First-principles data

rhombohedral TiBaO<sub>3</sub>, Ag<sub>i</sub> by G0W0@r²SCAN + r²SCAN relaxation energies (remark: a lower state may be missing; less sure for a partly filled d or f shell; the host's gap is unsure; not converged with the cell's size; not checked against measurements) -> (3+/2+) defect level above the top of the valence band 1.26 eV, (2+/1+) defect level above the top of the valence band 1.84 eV